DFT results

crystal	case	functional	remark	energy of the segregated solute minus that of the solute on a substitutional site in bulk Mo [eV]
Zr at the Σ13 (510) symmetric tilt grain boundary about [001] in bcc Mo	substituting on the most compressed Mo site, one solute atom per 0.76 nm²	DFT-r2SCAN	this method missed its lab check	0.48